DFT results

PuIr₄B₄ (P4₂/n, tetragonal) by r2SCAN -> crystallographic density D_x 15.16 g/cc, energy relative to competing phases -27 meV/atom, cohesive energy (E_coh) 6.85 eV per atom, density of states at the Fermi energy 0.28 per eV per atom
K2CdGeO4 (I-4) by r2SCAN -> net magnetic moment μ 0.00 μB per atom
VWSi₄ (P6₄22, hexagonal) by r2SCAN -> cell volume per atom 13.0 Å^3/atom
MoC gate on 1.8 nm HfO₂ with a 0.5 nm SiO₂ interfacial layer and 2 N in the oxygen plane by our DFT code (PBE) -> threshold voltage (Vt) 0.0877 V, log10 gate leakage -1.79 A/cm², sheet carrier concentration in the channel 11.6 10¹²/cm², gate effective work function 4.28 eV, work of separation 4.66 J/m2
GaCl (gallium monochloride) (C2/m, monoclinic) by HSE06+D3 -> calculated E_g (direct) 1.33 eV, crystallographic density D_x 3.29 g/cc, energy relative to competing phases 78 meV/atom
Si(NHEt)4, 300 °C by our DFT code (PBE-D3) -> E_TS on oxide -0.01 eV, ΔE of reaction on oxide -0.71 eV
AlAs (thickness 0.7 um, dopant conc. 1E+15 cm-3) by VASP (mBJ) -> voltage at breakdown 37.1 V, electron drift velocity at the breakdown field 0.634 10⁷ cm/s, field at which the hole impact ionization coefficient reaches 10⁴ cm⁻¹ 0.589 MV/cm
CsLaTiO₄ (Pnma, orthorhombic) by DD-r2SCANH with spin-orbit coupling -> calculated band-gap energy 7.12 eV
Ba₂Ca(BO₃)₂ (C2/m, monoclinic) by r2SCAN+U ΔSCF estimate, scaled to measurement (by force constants at a structure that a learned potential relaxed and DFT didn't) -> estimated photon energy of the 5d–4f luminescence of divalent europium 2.70 eV
Tl₂Si₄O₉ (C2, monoclinic) by HSE06 -> calculated E_g (direct) 4.17 eV
BaSc₃Sb₂ (P4/nmm, tetragonal) by PBE -> maximum atomic magnetic moment μ_max 0.23 μ_B, magnetization 0.00 T, magnitude of the spin polarization at the Fermi level 0.0 %, E(lowest non-FM order) − E(FM) -2 meV per magnetic atom
CaThNi4 (P6/mmm) by r2SCAN -> cell volume per atom 18.2 Å^3/atom